Calculated properties

Within DFT (r2SCAN), the (110) surface of Mn2Fe3Pt2Ni3 [P4mm] (3.7 Å film) (remark: not the ground state) is found to have a vacuum work function of 4.60 eV.
the (11$\bar{2}$0) Cu$_3$Ag$_5$ surface [#160] (7.0 Å slab) was studied in EV93, where its vacuum work function equals 3.55 eV.
A (111)-cut slab of niobium (Nb) (thickness t ≈ 11 Å) was studied in DFT (PBEsol), where its vacuum work function equals 4.30 eV.
the (10$\bar{1}$0) Al$_3$AuIr$_2$Zr$_3$ surface [#189] (18.9 Å slab) was studied in r2SCAN+SOC, where its vacuum work function equals 3.96 eV.
Within DFT (PBEsol), the (11$\bar{2}$0) WC-type ruthenium monoboride surface (5.7 Å slab) is found to have a vacuum work function of 4.38 eV.
the (110) LiMgPdSn-type SnCoFeTi surface (6.3 Å slab) was studied in SOGGA (remark: doubtful), where its vacuum work function equals 4.58 eV.
the (11$\bar{2}$0) PdCoGe$_2$Si$_2$ surface [#160] (4.0 Å slab) was studied in hybrid DFT (HSE06), where its vacuum work function equals 4.58 eV.
the (010) CoSc$_2$Si$_2$ surface [#12] (3.9 Å slab) was studied in DFT-LDA, where its vacuum work function equals 3.64 eV.
A (0001)-cut slab of lithium (Li) (roughly 15 Å in thickness, outermost Li sites occupied by Ag) was studied in hybrid DFT (HSE06), where its vacuum work function equals 3.82 eV.
A sheet of Bi2Te3-type In2Te3 [R-3m] (2 layers) was studied in r2SCAN+D3(BJ), where its vacuum work function equals 5.50 eV.
the (001) PdRu$_6$Nb$_5$ surface [#71] (19.1 Å slab) was studied in vdW-DF2, where its vacuum work function equals 4.83 eV.
Within BLYP, the (110) ZnAg$_2$Mg surface [#225] (4.5 Å slab) is found to have a vacuum work function of 3.63 eV.
Within DFT (PBEsol), the (110) surface of Nb2W2Mo [Fmm2] (7.8 Å film) is found to have a vacuum work function of 4.10 eV.
Within DFT (PBEsol), the (100) GaIr$_2$Ta surface [#139] (6.0 Å slab) is found to have a vacuum work function of 4.87 eV.
the (110) AlMo$_4$Nb$_5$ surface [#123] (6.9 Å slab) was studied in DFT (PBEsol), where its vacuum work function equals 4.70 eV.
Within hybrid DFT (HSE06), the (110) surface of ZrNiBi [F-43m] (8.8 Å film) is found to have a vacuum work function of 4.09 eV.
Within DFT (PBEsol), a (111)-cut slab of RhIr$_3$ (thickness t ≈ 9 Å) is found to have a vacuum work function of 5.52 eV.
Within DFT (PBEsol), the (10$\bar{1}$0) Pd$_6$SiSb$_2$ surface [#189] (6.0 Å slab) is found to have a vacuum work function of 4.67 eV.
Within DFT (PBEsol), the (110) MoV$_2$ surface [#139] (6.4 Å slab) is found to have a vacuum work function of 4.87 eV.
Within BEEF-vdW, the (010) CrAgSrTe$_3$ surface [#11] (8.4 Å slab) is found to have a vacuum work function of 4.63 eV.
the (100) AlGaAu$_2$Ba surface [#119] (6.7 Å slab) was studied in DFT (PBEsol) (remark: doubtful), where its vacuum work function equals 3.36 eV.
the (001) ReNaF$_6$ surface [#225] (12.6 Å slab) was studied in DFT (r2SCAN) (remark: doubtful: the run may have ended in a false, metastable or unconverged electronic or spin state), where its vacuum work function equals 6.19 eV.
The (001) surface of YZn2Sn2 [Cmcm] (8.6 Å film) was studied in optPBE-vdW, where its vacuum work function equals 4.13 eV.
The (100) surface of TiNbSi4 [C2/m] (20.4 Å film) was studied in DFT-LDA, where its vacuum work function equals 4.56 eV.